Computed values

At the DFT (r2SCAN) level, Ir$_2$CsAs$_2$ [I4/mmm, no. 139] shows a shear modulus μ of 41 GPa and a Young's modulus of 100 GPa.
At the DFT (r2SCAN) level, BaNb2O4 [Pbcm] shows a shear modulus μ of 66 GPa and a Young's modulus of 172 GPa.
At the r2SCAN+rVV10 level, Bi$_{17}$RhMg$_{18}$CaNa$_{17}$ [Cm, no. 8] shows a shear modulus μ of 16 GPa and a Young's modulus of 39 GPa.
According to DFT (r2SCAN), GaCo$_4$Fe$_3$ [P4/mmm, no. 123] has a shear modulus μ of 114 GPa and a Young's modulus of 290 GPa.
According to DFT-PBEsol, TiHf$_6$N$_8$ [Fm-3m, no. 225] has a shear modulus μ of 184 GPa and a Young's modulus of 447 GPa.
According to r2SCAN+U, MoMnO$_4$ [C2/m, no. 12] has a shear modulus μ of 30 GPa and a Young's modulus of 83 GPa.
According to DFT (r2SCAN), Zr$_{11}$Lu$_{12}$PO$_{41}$N [P1, no. 1] has a shear modulus μ of 51 GPa and a Young's modulus of 133 GPa.
At the DFT (r2SCAN) level, MgLi$_2$O$_2$ [P4$_2$/nmc, no. 137] shows a shear modulus μ of 61 GPa and a Young's modulus of 150 GPa.
According to r2SCAN+U, TaTiCrO$_6$ [Cmm2, no. 35] has a shear modulus μ of 118 GPa and a Young's modulus of 303 GPa.
According to DFT (r2SCAN), N$_3$H$_{12}$NaSn$_4$F$_{12}$ [P1, no. 1] has a shear modulus μ of 7 GPa and a Young's modulus of 17 GPa.
According to r2SCAN+rVV10, Ba$_4$InC$_6$H$_4$ [P-3m1, no. 164] has a shear modulus μ of 41 GPa and a Young's modulus of 101 GPa.
At the r2SCAN+rVV10 level, AgBa$_6$S$_5$ [C2/m, no. 12] shows a shear modulus μ of 20 GPa and a Young's modulus of 52 GPa.
At the r2SCAN+U level, WFe$_2$MgSr$_6$O$_{14}$ [C2, no. 5] shows a shear modulus μ of 73 GPa and a Young's modulus of 186 GPa.
At the DFT (r2SCAN) level, sigma-phase OsW$_2$ shows a shear modulus μ of 165 GPa and a Young's modulus of 428 GPa.
At the r2SCAN+rVV10 level, Cu$_3$YCa$_3$O$_6$Cl$_2$ [I4mm, no. 107] shows a shear modulus μ of 51 GPa and a Young's modulus of 131 GPa.
According to r2SCAN+D4, Y8Rh5O8(OH)4Se4S4 [P2/m] has a shear modulus μ of 43 GPa and a Young's modulus of 113 GPa.